First-principles data

diamond cubic Si, (S_{Si}–S_{Si}) defect complex, charge 0, atom: S with 3 Si at 2.30 to 2.31 Å, part of the defect
functional: PBEsol ΔSCF on r2SCAN geometries
remark: such values missed their lab check, which had only other elements; one k-point can split like atoms by about 0.3 eV; less sure, as charge may have moved towards the hole
S 2p XPS chemical shift vs. S on the Si site (q = 0): -0.43 eV